We ran HSE06 hybrid DFT on magnesium telluride (space group F-43m, #216) and found that its net spin moment is 0.00 Bohr magnetons per atom. We ran r2SCAN meta-GGA on PuCoH8 (space group Fm-3m) and found that its net spin moment is 0.00 Bohr magnetons per atom. We ran DFT (PBE) on Se (space group C2/m) and found that its net spin moment is 0.00 Bohr magnetons per atom. When ZrTiB4 (space group Cmmm, #65) is calculated with r2SCAN meta-GGA, the net spin moment is 0.00 Bohr magnetons per atom. When CsNaSiF6 (space group F-43m, #216) is calculated with r2SCAN+rVV10, the net spin moment is 0.00 Bohr magnetons per atom. We ran HSE06+D3 on RbTcF5 (space group P4/mmm, #123) and found that its net spin moment is 0.00 Bohr magnetons per atom. When Ba2Ca3Sb3 (space group P63/mcm, #193) is calculated with DFT (PBE), the net spin moment is 0.00 Bohr magnetons per atom. When LiEuAs (space group P63/mmc, #194) is calculated with r2SCAN meta-GGA, the net spin moment is 2.33 Bohr magnetons per atom. We ran r2SCAN+U on SrMnFe3O7 (space group Cc) and found that its net spin moment is 0.00 Bohr magnetons per atom. We ran r2SCAN meta-GGA on Ba3Ir(CN)3 (space group R-3c, #167) and found that its net spin moment is 0.00 Bohr magnetons per atom. When LiCoP2O7 (space group C2, #5) is calculated with r2SCAN+U, the net spin moment is 0.00 Bohr magnetons per atom. We ran r2SCAN meta-GGA on Tl2CuF4 (space group P21/c, #14) and found that its net spin moment is 0.14 Bohr magnetons per atom. We ran r2SCAN meta-GGA on zircon-type neodymium vanadate (remark: 4f moments left out) and found that its net spin moment is 0.00 Bohr magnetons per atom. We ran DFT (PBEsol) on Li5TlS4 (space group P-3m1, #164) and found that its net spin moment is 0.00 Bohr magnetons per atom. When CuMgNi3O5 (space group C2/m) is calculated with r2SCAN meta-GGA, the net spin moment is 0.00 Bohr magnetons per atom. When ThCr2Si2-type BaRu2As2 (space group I4/mmm) is calculated with r2SCAN meta-GGA, the net spin moment is 0.00 Bohr magnetons per atom. When CaPb2I6 (space group R-3, #148) is calculated with vdW-DF-cx, the net spin moment is 0.00 Bohr magnetons per atom. We ran r2SCAN+rVV10 on TlSe-type InGaSe2 (space group I4/mcm, #140) and found that its net spin moment is 0.00 Bohr magnetons per atom. We ran r2SCAN meta-GGA on ThPt (space group Pnma, #62) and found that its net spin moment is 0.00 Bohr magnetons per atom. We ran DFT (PBE) on LiBa (space group Cmcm, #63) and found that its net spin moment is 0.00 Bohr magnetons per atom. When CsNd2Te6 (space group I4/mmm, #139) is calculated with r2SCAN+rVV10 (remark: 4f moments left out), the net spin moment is 0.00 Bohr magnetons per atom. We ran r2SCAN+D4 on SbBr4Cl (space group Pmmn) and found that its net spin moment is 0.00 Bohr magnetons per atom. We ran r2SCAN meta-GGA on RbMoO(PO4)Cl (space group P4/nmm, #129) and found that its net spin moment is 0.11 Bohr magnetons per atom. We ran DFT (PBE) on full-Heusler Li2CaSn and found that its net spin moment is 0.00 Bohr magnetons per atom.